Calculations on LaTiO₂N (space group #19) with DFT-PBE yield a magnetic moment per atom of 0.00 μ_B/atom. With DFT-HSE06, we obtain for Tm₂O₃ (space group #12) (remark: 4f moments left out) a magnetic moment per atom of 0.00 μ_B/atom.